DFT results

Calculations on ordered In0.1Ga0.1Al0.8As0.4P0.6 (Pm, #6) (+0.75% isotropic strain within the (001) plane) with PBEsol (remark: doubtful) yield an electron effective mass m* of 0.34 m_e.

Calculations on LuCoGaO4 (Cm, #8) (6 GPa) with HSE06 yield an electron effective mass m* of 0.39 m_e.

Calculations on ordered Li3Pb2Ta0.5Nb0.5N4 (C2, #5) with PBEsol yield an electron effective mass m* of 0.63 m_e.

With rVV10, we obtain for α-perfluoromethane (C2/c, #15) (1.5 GPa) an electron effective mass m* of 0.66 m_e.

With LDA, we obtain for B2S2O9 (C2, #5) (+1.5% isotropic strain within the (001) plane) an electron effective mass m* of 1.02 m_e.

With r²SCAN+D3(BJ), we obtain for C8H8I4 (P21/c) an electron effective mass m* of 1.72 m_e.

With HSE06+D3(BJ), we obtain for XeC2O4F2 (C2/m, #12) (6 GPa) an electron effective mass m* of 1.67 m_e.

With HSE06, we obtain for Sr2Cu2MgO2Se2 (I4/mmm, #139) (16 GPa) an electron effective mass m* of 0.40 m_e.

Calculations on C4H3F2N (Pbca, #61) (1 GPa) with r²SCAN+D3(BJ) yield an electron effective mass m* of 0.64 m_e.

Calculations on C22F14 (tetradecafluoropentacene) (P21/c, #14) with r²SCAN+D3(BJ) yield an electron effective mass m* of 2.32 m_e.

Calculations on Pb3Zn2S5 (I4/mmm, #139) with TASK (remark: doubtful) yield an electron effective mass m* of 0.28 m_e.

With v2-sregTM, we obtain for Sc2GaAl2N5 (I-4m2) an electron effective mass m* of 0.81 m_e.

Calculations on CaAg2TiSSe3 (P1, #1) with PBEsol (remark: doubtful) yield an electron effective mass m* of 1.16 m_e.

With r2SCAN, we obtain for MgZnGa2Al2O8 (Imm2) (-1.5% biaxial strain in the (001) plane, other dimensions held) an electron effective mass m* of 0.33 m_e.

Calculations on C2Cl3N (Cmc21, #36) (3 GPa) with mBEEF yield an electron effective mass m* of 1.28 m_e.

Calculations on HfTiPt2S8 (P2/m) with r²SCAN+D3(BJ) (remark: doubtful) yield an electron effective mass m* of 0.50 m_e.

With rev-vdW-DF2, we obtain for In3GaS4 (P3m1) (on the lattice of In3GaSe4) an electron effective mass m* of 0.15 m_e.

Calculations on Si3Ge4 (C2/m, #12) with PBEsol (remark: doubtful) yield an electron effective mass m* of 0.26 m_e.

Calculations on PbMn2F6 (P-31m, #162) with r²SCAN+rVV10 yield an electron effective mass m* of 0.65 m_e.

Calculations on B5N3PAs (Imm2, #44) with r2SCAN yield an electron effective mass m* of 0.34 m_e.

With vdW-DF-C09, we obtain for cubic BaZrO3 (Pm-3m) (-3% biaxial strain in the (110) plane, other dimensions held) an electron effective mass m* of 0.44 m_e.

With r2SCAN, we obtain for brannerite-type zinc metavanadate (C2/m, #12) (uniaxial strain ε = -2% along [001]) (remark: doubtful) an electron effective mass m* of 1.62 m_e.

With mBEEF, we obtain for Zr2Pd2InP (I-42d, #122) (remark: doubtful) an electron effective mass m* of 0.57 m_e.

Calculations on C3H5Br5NNb (Pna21, #33) with LDA (remark: doubtful) yield an electron effective mass m* of 3.15 m_e.